Calculated properties

a-In–Ga–Zn–O with cation ratio In:Ga:Zn = 1:3:6, O atom (bonded to 3 Ga; 2.35 Å from the defect) at interstitial H (charge -1; as H on metal; nearest metals Ga at 1.7 Å, Zn at 1.8 Å, Ga at 2.2 Å, Ga at 2.6 Å and In at 3.5 Å) / r2SCAN (remark: not checked against measurements; a learned potential made the glass; usually not the lowest form at this charge; without the cell's charged background, about 0.2 eV higher per unit of positive charge; with the core hole its sign may differ) / initial-state O 1s binding-energy shift (relative to its element's mean in the defect-free film): 0.26 eV / initial-state O 1s binding-energy shift (relative to the same atom without the defect): -0.37 eV
low-density amorphous InGaZnO4 (5.53 g/cm³), O atom (bonded to 1 In, 1 Ga and 1 Zn; 3.62 Å from the defect) at an O vacancy holding one H (charge -1; as H on metal; the missing O was bonded to 1 In, 1 Ga and 2 Zn; nearest metals Zn at 1.9 Å, Ga at 1.9 Å, In at 2.3 Å, Zn at 2.4 Å and Ga at 3.5 Å) / r2SCAN (remark: not checked against measurements; a learned potential made the glass; it may ionize in a larger cell; metals trap two of the electrons, and in HSE06 such forms are almost never as stable as charge +1; without the cell's charged background, about 0.2 eV higher per unit of positive charge; with the core hole its sign may differ) / initial-state O 1s binding-energy shift (relative to its element's mean in the defect-free film): -0.29 eV / initial-state O 1s binding-energy shift (relative to the same atom without the defect): -0.08 eV
a-In–Ga–Zn–O with cation ratio In:Ga:Zn = 3:1:1, O atom (bonded to 2 In, 1 Ga and 1 Zn; to 2 In and 1 Ga without the defect; 2.77 Å from the defect) at interstitial H (charge +1; as a hydroxyl; nearest metals Zn at 2.5 Å, In at 2.7 Å, Zn at 2.7 Å, In at 2.8 Å and Zn at 2.8 Å) / r2SCAN (remark: not checked against measurements; a learned potential made the glass; without the cell's charged background, about 0.2 eV higher per unit of positive charge; with the core hole its sign may differ) / initial-state O 1s binding-energy shift (relative to its element's mean in the defect-free film): 0.43 eV / initial-state O 1s binding-energy shift (relative to the same atom without the defect): 0.60 eV
amorphous In-Zn mixed oxide with a molar In-to-Zn ratio of 1:5, O atom (bonded to 1 In and 3 Zn; 3.86 Å from the defect) at an O vacancy holding two H (charge +2; as one H on metal and a hydroxyl; the missing O was bonded to 3 In; nearest metals In at 2.1 Å, In at 2.2 Å, In at 2.9 Å, Zn at 3.5 Å and In at 3.6 Å) / r2SCAN (remark: not checked against measurements; a learned potential made the glass; without the cell's charged background, about 0.2 eV higher per unit of positive charge; with the core hole its sign may differ) / initial-state O 1s binding-energy shift (relative to its element's mean in the defect-free film): -0.01 eV / initial-state O 1s binding-energy shift (relative to the same atom without the defect): -0.04 eV